Computed values

[DD-PBE0 on HSE06 geometries] alpha-Al2O3 (R-3c), Y on Al's site next to Zr on Al's site, charge 0, spin 1/2, about C3 symmetry, nucleus: Al with 6 O at 1.82 to 1.99 Å, 2.91 Å from the atom with the most spin, mean of 3 alike (remark: the isotropic part lacks core polarization): isotropic component of the aluminum-27 hyperfine interaction = 4.88 MHz, axial part b of the aluminum-27 hyperfine interaction (A∥ = A_iso + 2b) = 0.49 MHz
[DD-PBE0 on HSE06 geometries] wurtzite AlN, O–B complex (ON–BAl), charge 0, spin 1/2, about Cs symmetry, nucleus: Al with 4 N at 1.88 to 1.94 Å, 3.25 Å from the atom with the most spin (remark: the isotropic part lacks core polarization): isotropic component of the aluminum-27 hyperfine interaction = 74.9 MHz, axial part b of the aluminum-27 hyperfine interaction (A∥ = A_iso + 2b) = 3.30 MHz